Calculated properties

Calculations on OsCs₂O₂F₄ (space group No. 12) with DFT-HSE06 yield a shortest interatomic distance d_min of 1.723 Å. With DFT-r2SCAN, we obtain for Sc2Pd3Au4 (space group C2/m) a shortest interatomic distance d_min of 2.794 Å. With DFT-r2SCAN, we obtain for SrV2O6 (space group C2/c) a shortest interatomic distance d_min of 1.644 Å. Calculations on W3Al8 (space group C2/m) with DFT-r2SCAN yield a shortest interatomic distance d_min of 2.562 Å. Calculations on Cs4RhO4 (space group C2/m) with DFT-r2SCAN yield a shortest interatomic distance d_min of 1.916 Å. With DFT-PBEsol, we obtain for GaZnFe₄ (space group No. 12) a shortest interatomic distance d_min of 2.419 Å. Calculations on BiCaS₂Cl (space group No. 12) with DFT-r2SCAN yield a shortest interatomic distance d_min of 2.598 Å. Calculations on RhRu₅ (space group No. 12) with DFT-r2SCAN yield a shortest interatomic distance d_min of 2.625 Å. With DFT-r2SCAN, we obtain for Pd₇Pt₃ (space group No. 12) a shortest interatomic distance d_min of 2.755 Å. With DFT-r2SCAN, we obtain for Ca₆O₅F (space group No. 12) a shortest interatomic distance d_min of 2.316 Å. With DFT-r2SCAN, we obtain for AgMo₅ (space group No. 12) a shortest interatomic distance d_min of 2.637 Å. With DFT-r2SCAN, we obtain for NiW₂P₃ (space group No. 12) a shortest interatomic distance d_min of 2.236 Å. Calculations on CuY₆Se₃S₂ (space group No. 12) with DFT-r2SCAN yield a shortest interatomic distance d_min of 2.737 Å. With DFT-r2SCAN, we obtain for AgPtO₂ (space group No. 12) a shortest interatomic distance d_min of 2.012 Å. With DFT-r2SCAN, we obtain for Y6AsN2S2 (space group C2/m) a shortest interatomic distance d_min of 2.480 Å. With DFT-HSE06, we obtain for Al₂Si₂O₇ (space group No. 12) a shortest interatomic distance d_min of 1.579 Å.